Crystal; Symmetry; System; Theory; Remark; Result
2H-Te2W; -; vanadium substitutional on tungsten, in the growth that favours it most; r2SCAN+rVV10 with HSE06 band edges; -; "formation energy (charge +1, Fermi level at VBM) 0.90 eV; formation energy (charge 0, Fermi level at VBM) 0.78 eV; formation energy (charge -1, Fermi level at VBM) 1.11 eV"
paralaurionite (ClHOPb); -; S(O) defect; r2SCAN+rVV10 with HSE06 band edges; -; "number of unpaired spins in charge state +2 0.00; number of unpaired spins in charge state +1 1; number of unpaired spins in charge state 0 0.00; number of unpaired spins in charge state -2 0.00"
zinc-blende AsGa; -; nearest-neighbor Mg(Ga)–V(Ga) pair; HSE06 hybrid DFT; "Mg_Ga–v_Ga can rearrange into a lower defect; shallow levels aren't counted"; lowest stable charge state q_min -4 e
SrLaGa3O7; Cmm2; O vacancy, site 4d at 0.15 0 0.81; r2SCAN with HSE06 band edges; further charges may be stable; "number of unpaired spins in charge state +2 0.00; number of unpaired spins in charge state +1 1; number of unpaired spins in charge state 0 0.00"
Ti2TlC; P63/mmc; (10-11) surface, ending in Ti over C and, on the other side, ending in Tl over Ti and C; r2SCAN meta-GGA; -; "average surface energy 1.89 J m-2; average of the principal surface stresses (mean of both faces, tension positive) 2.0 N/m"
ordered Hg0.25Cd0.75Te; #115; In(Cd) defect, site 2f at 0.5 0.5 0.25, in the growth that favours it most; r2SCAN+rVV10 with HSE06 band edges; -; defect formation energy at mid-gap -0.03 eV
rhombohedral perovskite AlLaO3; -; nearest-neighbor V(Al)–H(i) pair; PBE0; the host may rearrange around v_Al–H_i(+1); pair binding energy (V(Al)^0 + H(i)^+ ⇌ (V(Al)-H(i))^+, positive = bound) 1.86 eV
N12P6SZn4; #217; As(S) defect; r2SCAN with HSE06 band edges; -; "zero-phonon line (ZPL) for electron capture at q = 0 4.10 eV; lattice relaxation energy for electron capture by the 0 charge state 0.72 eV; ⟨ħω⟩ (e⁻ capture, initial q = 0) 51 meV; lower-bound Huang-Rhys factor for capture of an electron by the defect with charge 0 14.0; classical ΔEb for nonradiative electron capture at charge 0 4.00 eV; emission peak energy for radiative electron capture in charge state 0 3.38 eV"
wurtzite AsIn; -; In(As) defect, in the growth that favours it most; r2SCAN+rVV10 with HSE06 band edges; -; defect formation energy at mid-gap 1.78 eV
Ruddlesden-Popper O4SnSr2; #139; Sr(i) defect; r2SCAN with HSE06 band edges; further charges may be stable; "(2+/+) double donor level above the valence band 4.46 eV; (2+/+) double donor level below the conduction band 0.05 eV; (+/0) donor level above the valence band 4.50 eV; (+/0) donor level below the conduction band 0.01 eV"
O9Se2V2; #14; Ti(V) defect, site 4e at 0.39 0.13 0.63; r2SCAN+rVV10 with HSE06 band edges; -; "number of unpaired spins in charge state +2 1; number of unpaired spins in charge state +1 0.00; number of unpaired spins in charge state 0 1; number of unpaired spins in charge state -1 0.00"
(001) GaPt2SbTi2 surface; #122; terminated by 2 Pt over Ti2GaSb, from the bulk band edges; HSE06 hybrid DFT; -; VBM depth below vacuum 5.2 eV